First-principles data

VCrCs2F10 (Pmc2_1, orthorhombic) by PBE+U -> lattice constant a 5.759 Å, lattice constant b 8.202 Å, lattice constant c 11.12 Å